Task: estimate the optB88-vdW//r²SCAN+rVV10 result for the reaction [C4H7O]* + Hf(NMe2)4 → NMe2* + [C4H7O]Hf(NMe2)3* (Hf(NMe2)4 = tetrakis(dimethylamido)hafnium) at a full inhibitor layer of butanal (bound by butanal → C4H7O* + ½ H2; 3.8 per nm²) on bare Ru(0001) (1.57 nm² cell) (remark: not checked against measurements).
Answer: energy of the adsorbed products relative to the separated reactants -0.34 eV

Task: estimate the optB88-vdW//rev-vdW-DF2 result for the loss of one H atom from adsorbed CH₂CC to the Mo(111) surface, leaving CHCC* and H* (remark: not checked against measurements).
Answer: ΔE_rxn (species adsorbed separately) 0.02 eV